DFT results

compound; symmetry; theory; result
La2Ni4AgSi3; P-4m2; r2SCAN; "electrons per atom (filled shells, Ag 4d) 9.7; band centre from the Fermi level (filled shells, Ag 4d) -5.41 eV; electrons per atom (filled shells, Si 3p) 3.1; band centre from the Fermi level (filled shells, Si 3p) -3.10 eV"
Nb2V4Si3C3; C2/c; r2SCAN; "electrons per atom (filled shells, Nb 4d) 4.2; band centre from the Fermi level (filled shells, Nb 4d) -3.61 eV; electrons per atom (filled shells, V 3d) 3.9; band centre from the Fermi level (filled shells, V 3d) -2.87 eV; electrons per atom (filled shells, Si 3p) 2.8; band centre from the Fermi level (filled shells, Si 3p) -4.17 eV"
C22H30CdCl2N10O6S2; P-1; r2SCAN+rVV10; "electrons per atom (filled shells, N 2p) 3.1; band centre from the valence band top (filled shells, N 2p) -5.71 eV; electrons per atom (filled shells, H 1s) 0.6; band centre from the valence band top (filled shells, H 1s) -5.97 eV; electrons per atom (filled shells, S 3p) 4.5; band centre from the valence band top (filled shells, S 3p) -1.68 eV"
YNi2Ge2; P4/nmm; r2SCAN; "electrons per atom (filled shells, Y 4d) 2.2; band centre from the Fermi level (filled shells, Y 4d) -2.84 eV; electrons per atom (filled shells, Ni 3d) 8.9; band centre from the Fermi level (filled shells, Ni 3d) -2.18 eV; electrons per atom (filled shells, Ge 4s) 1.4; band centre from the Fermi level (filled shells, Ge 4s) -9.27 eV"